Simulation summary

According to r2SCAN+rVV10, perovskite-type SrTiO3 in which magnesium replaces 1 of the strontium atoms in 4 formula units (stress-free, space group Pm) (remark: not checked against measurements) has an average length of the bonds to magnesium of 2.114 Å, a min. Mg bond length of 2.062 Å, a Mg-site ECoN of 4.6, a maximum magnesium offset with respect to its site in the ideal structure of 0.83 Å, an average length of the bonds to strontium of 2.646 Å and a min. Sr bond length of 2.459 Å.
According to r2SCAN+rVV10, the 180° domain wall on the (10-10) plane in wurtzite MgS (IDB* wall with zigzag geometry) has an average length of the bonds formed by Mg within a ferroelectric domain of 2.445 Å, an avg. Mg bond length, DW region of 2.442 Å and an average Mg bond length at the saddle point of domain-wall motion of 2.429 Å.